DFT results

LAK on r2SCAN geometries run on amorphous In-Ga-Zn oxide (In:Ga:Zn = 2:3:1), O atom (bonded to 2 In and 1 Ga; 2.63 Å from the defect) at an O vacancy with one H 3.4 Å away (charge -1; as H on metal; the missing O was bonded to 2 In, 1 Ga and 1 Zn; the metals nearest to the vacant site are In at 1.5 Å, In at 1.8 Å, In at 2.6 Å, In at 2.8 Å and Ga at 3.4 Å) (remark: such values missed their lab check; a learned potential made the glass; metals trap two of the electrons, and in HSE06 such forms are almost never as stable as charge +1) finished: ¹⁷O quadrupole coupling constant (C_Q) = 3.87 MHz
HSE06 on r2SCAN geometries run on a-InGaO (In:Ga = 1:2), O atom (bonded to 1 In and 2 Ga; 2.62 Å from the defect) at an O vacancy (charge 0; the missing O was bonded to 3 Ga; nearest metals Ga at 1.5 Å, Ga at 1.5 Å, Ga at 2.4 Å, Ga at 3.0 Å and Ga at 3.0 Å) (remark: such values missed their lab check; a learned potential made the glass) finished: ¹⁷O quadrupole coupling constant (C_Q) = 4.75 MHz
LAK on r2SCAN geometries run on amorphous In-Ga-Zn oxide (In:Ga:Zn = 1:4:1), O atom (bonded to 1 In, 1 Ga and 1 Zn; 2.82 Å from the defect) at an O vacancy (charge 0; the missing O was bonded to 3 Ga; nearest metals Ga at 1.4 Å, Ga at 1.7 Å, Ga at 2.4 Å, Ga at 3.5 Å and In at 3.6 Å) (remark: such values missed their lab check; a learned potential made the glass) finished: ¹⁷O quadrupole coupling constant (C_Q) = 5.09 MHz
HSE06 on r2SCAN geometries run on a-GaZnO (Ga:Zn = 2:1), O atom (bonded to 1 Ga and 2 Zn at 1.81 to 1.93 Å), defect-free, quenched sample 6 (remark: such values missed their lab check; a learned potential made the glass) finished: ¹⁷O quadrupole coupling constant (C_Q) = 5.22 MHz
r²SCAN run on In-Ga-Zn oxide (amorphous, 3:2:1 metal atomic ratio), O atom (bonded to 2 In, 1 Ga and 1 Zn at 1.91 to 2.23 Å), defect-free, quenched sample 7 (remark: such values missed their lab check; a learned potential made the glass) finished: ¹⁷O quadrupole coupling constant (C_Q) = -1.23 MHz, asymmetry parameter η of the electric field gradient tensor = 0.87
r²SCAN run on amorphous Ga-Zn oxide (Ga:Zn = 1:1), O atom (bonded to 1 Ga and 2 Zn; 3.33 Å from the defect) at an O vacancy holding two H (charge 0; as two H on metals; the missing O was bonded to 2 Ga and 1 Zn; nearest metals Ga at 1.8 Å, Ga at 1.9 Å, Zn at 2.4 Å, Zn at 2.6 Å and Ga at 3.4 Å) (remark: such values missed their lab check; a learned potential made the glass; includes a lasting rearrangement of the glass) finished: ¹⁷O quadrupole coupling constant (C_Q) = 5.12 MHz, asymmetry parameter η of the electric field gradient tensor = 0.45
LAK on r2SCAN geometries run on amorphous In-Ga-Zn oxide (In:Ga:Zn = 4:2:3), O atom (bonded to 2 In and 1 Ga; 3.60 Å from the defect) at an O vacancy with one H 3.7 Å away (charge -1; as H on metal; the missing O was bonded to 1 In, 1 Ga and 2 Zn; the metals nearest to the vacant site are Zn at 1.6 Å, In at 2.0 Å, In at 2.2 Å, Zn at 2.3 Å and Ga at 3.0 Å) (remark: such values missed their lab check; a learned potential made the glass; it may ionize in a larger cell; metals trap two of the electrons, and in HSE06 such forms are almost never as stable as charge +1; the sign means little, as η is near 1) finished: ¹⁷O quadrupole coupling constant (C_Q) = -4.90 MHz
r²SCAN run on a-GaZnO (Ga:Zn = 1:5), O atom (bonded to 1 Ga and 3 Zn; 3.36 Å from the defect) at an O vacancy with one H 2.3 Å away (charge -1; as H on metal; the missing O was bonded to 1 Ga and 3 Zn; the metals nearest to the vacant site are Zn at 1.3 Å, Ga at 1.5 Å, Zn at 2.0 Å, Zn at 2.4 Å and Zn at 3.5 Å) (remark: such values missed their lab check; a learned potential made the glass; metals trap two of the electrons, and in HSE06 such forms are almost never as stable as charge +1) finished: ¹⁷O quadrupole coupling constant (C_Q) = 2.29 MHz, asymmetry parameter η of the electric field gradient tensor = 0.37
r²SCAN run on a-GaZnO (Ga:Zn = 1:2), O atom (bonded to 3 Zn; 3.10 Å from the defect) at an O vacancy (charge 0; the missing O was bonded to 1 Ga and 3 Zn; nearest metals Zn at 1.4 Å, Zn at 1.8 Å, Zn at 1.8 Å, Ga at 3.2 Å and Zn at 3.2 Å) (remark: such values missed their lab check; a learned potential made the glass; includes a lasting rearrangement of the glass) finished: ¹⁷O quadrupole coupling constant (C_Q) = 4.82 MHz, asymmetry parameter η of the electric field gradient tensor = 0.25
LAK on r2SCAN geometries run on In-Ga-Zn oxide (amorphous, 2:1:3 metal atomic ratio), O atom (bonded to 3 In; 3.69 Å from the defect) at interstitial H (charge +1; as a hydroxyl; nearest metals Zn at 2.4 Å, Zn at 2.5 Å, Zn at 2.6 Å, Ga at 2.9 Å and Zn at 3.2 Å) (remark: such values missed their lab check; a learned potential made the glass; includes a lasting rearrangement of the glass) finished: ¹⁷O quadrupole coupling constant (C_Q) = 3.56 MHz
HSE06 on r2SCAN geometries run on a-Ga2O3, O atom (bonded to 3 Ga at 1.83 to 2.01 Å) (the higher in coupling of 2 such), defect-free, quenched sample 8 (remark: such values missed their lab check; a learned potential made the glass) finished: ¹⁷O quadrupole coupling constant (C_Q) = 5.22 MHz
r²SCAN run on reduced-density amorphous InGaZnO4 (ρ = 5.53 g cm⁻³), O atom (bonded to 1 Ga and 2 Zn; 3.01 Å from the defect) at an O vacancy holding one H (charge -1; as H on metal; the missing O was bonded to 1 Ga and 2 Zn; nearest metals Zn at 1.2 Å, Zn at 1.8 Å, Ga at 1.9 Å, Zn at 3.3 Å and Ga at 3.8 Å) (remark: such values missed their lab check; a learned potential made the glass; it may ionize in a larger cell; metals trap two of the electrons, and in HSE06 such forms are almost never as stable as charge +1) finished: ¹⁷O quadrupole coupling constant (C_Q) = 5.36 MHz, asymmetry parameter η of the electric field gradient tensor = 0.71
r²SCAN run on amorphous In-Zn oxide (In:Zn = 1:3), O atom (bonded to 2 In and 2 Zn; 3.14 Å from the defect) at an O vacancy holding one H (charge -1; as H on metal; the missing O was bonded to 1 In and 3 Zn; nearest metals In at 1.5 Å, Zn at 1.8 Å, Zn at 1.9 Å, Zn at 2.2 Å and In at 3.3 Å) (remark: such values missed their lab check; a learned potential made the glass; it may ionize in a larger cell; metals trap two of the electrons, and in HSE06 such forms are almost never as stable as charge +1) finished: ¹⁷O quadrupole coupling constant (C_Q) = 1.66 MHz, asymmetry parameter η of the electric field gradient tensor = 0.79
r²SCAN run on In-Ga-Zn oxide (amorphous, 3:1:2 metal atomic ratio), O atom (bonded to 3 In and 1 Zn; 2.92 Å from the defect) at an O vacancy holding two H (charge 0; as two H on metals; the missing O was bonded to 4 In; nearest metals In at 2.1 Å, In at 2.2 Å, In at 2.5 Å, In at 2.5 Å and Ga at 3.6 Å) (remark: such values missed their lab check; a learned potential made the glass; the sign means little, as η is near 1) finished: ¹⁷O quadrupole coupling constant (C_Q) = -2.70 MHz, asymmetry parameter η of the electric field gradient tensor = 0.98
LAK on r2SCAN geometries run on a-InZnO (In:Zn = 5:1), O atom (neighbours Zn at 1.89 Å (which has 4 O), In at 2.07 Å (5 O), In at 2.14 Å (5 O), In at 2.34 Å (4 O); 2.79 Å from the defect) at an O vacancy (charge 0; the missing O was bonded to 3 In; nearest metals In at 1.5 Å, In at 1.9 Å, In at 2.7 Å, In at 2.8 Å and Zn at 2.9 Å) (remark: such values missed their lab check; a learned potential made the glass) finished: ¹⁷O quadrupole coupling constant (C_Q) = 3.16 MHz, asymmetry parameter η of the electric field gradient tensor = 0.35
HSE06 on r2SCAN geometries run on a-InGaO (In:Ga = 1:5), O atom (bonded to 1 In and 2 Ga; 3.79 Å from the defect) at an O vacancy (charge 0; the missing O was bonded to 1 In and 2 Ga; nearest metals In at 1.4 Å, Ga at 1.5 Å, Ga at 2.5 Å, In at 3.4 Å and Ga at 3.6 Å) (remark: such values missed their lab check; a learned potential made the glass) finished: ¹⁷O quadrupole coupling constant (C_Q) = 5.17 MHz